Calculated properties

H-terminated AlN(0001) apart from the reaction site, reaction OH* + H* → H2O(g) (recombinative desorption) at two neighbouring top atoms (Al-OH and Al-H), H on 3 of every 4 surface atoms, 1.00 nm² slab cell by r2SCAN+rVV10 → TS distance between the O and H atoms that become bonded 1.21 Å, transition-state interatomic distance of the Al–H bond broken in the reaction 2.34 Å, transition-state interatomic distance of the Al–O bond broken in the reaction 1.81 Å, lower bound on the TS imaginary frequency 1238 cm-1